formula  case  method  remark  result
amorphous oxide of In and Ga in the atomic ratio 1:5  Ga atom (bonded to 4 O at 1.82 to 1.86 Å), quenched sample no. 5, free of defects  HSE06 on r²SCAN geometries  such values missed their lab check; a learned potential made the glass  ⁷¹Ga quadrupole coupling constant (C_Q) -18.2 MHz
amorphous oxide of Ga and Zn in the atomic ratio 5:1  Ga atom (neighbours O at 1.88, 1.92, 1.93 and 1.98 Å; H at 1.66 Å; nearest metal Ga at 2.80 Å; 1.66 Å from the defect) at interstitial H (charge -1; as H on metal; nearest metals Ga at 1.7 Å, Ga at 1.9 Å, Ga at 2.7 Å, Ga at 3.3 Å and Ga at 3.4 Å)  r2SCAN  such values missed their lab check; a learned potential made the glass; usually not the lowest form at this charge  ⁷¹Ga quadrupole coupling constant (C_Q) -16.6 MHz; asymmetry parameter η of the electric field gradient tensor 0.29